Calculated properties

- slab model of the tetragonal ZrO2 (101) surface (P42/nmc, free-standing, 6 cation layers), indexed to lattice parameters 3.6, 3.6 and 5.2 Å, clean slab, each 45 Å² surface cell containing 1 O vacancy and 2 Sm on outermost-layer Zr sites: PBEsol on r2SCAN+rVV10 geometries (remark: not checked against measurements) energy of solution of Sm from cubic bixbyite Sm2O3, releasing monoclinic ZrO2 -0.779 eV per Sm, doping-induced shift of the dopant-side vacuum level relative to the far-side vacuum level -0.59 eV
- unsupported 6-cation-layer (001) slab cleaved from ferroelectric o-Hf0.5Zr0.5O2 (Pca21), polar axis c, Hf and Zr in alternating planes, 1×2 cell, with 2 OH⁻ on the positive face and 2 H⁺ on the negative face, doped with 2 Sm for Hf and 1 O vacancy per 53 Å² cell, dopants in the middle layers: r2SCAN on r2SCAN+rVV10 geometries (remark: not checked against measurements; the doped film is only metastable; includes a rearrangement of a face) energy of solution of Sm from cubic bixbyite Sm2O3, releasing monoclinic HfO2 -0.048 eV per Sm